compound  case  method  remark  result
monolayer SnS2 on a polar monolayer of α-In2Se3-type Ga2Se3  1×1 on 1×1 cells, the polar layer strained to fit, the polar layer's dipole away from SnS2, which lies on its sixfold side  rev-vdW-DF2 with spin-orbit coupling  not checked against measurements  vacuum-aligned VBM (top-side vacuum, at fractional distance 0.24 from Γ to M) -5.964 eV; wavefunction weight on layer 1 from the bottom at the valence band edge E$_{v}$ 100 %; wavefunction weight on layer 2 from the bottom at the valence band edge E$_{v}$ 0.00 %; E$_{CBM}$ at M w.r.t. the vacuum above the top surface -5.445 eV; layer 1 contribution to the CBM (layers counted from the bottom) 9 %; layer 2 contribution to the CBM (layers counted from the bottom) 91 %
SnS-type phase of monolayer SnS  -2% armchair strain, transverse lattice parameter fixed, optimized from a polar starting geometry  HSE06 on r²SCAN+rVV10 geometries  not checked against measurements  valence band maximum at the Γ point with respect to the top-surface vacuum level -5.032 eV; conduction band edge E$_{c}$ at 0.80 of the Γ–Y distance from the zone center, relative to the vacuum level on the upper side -2.844 eV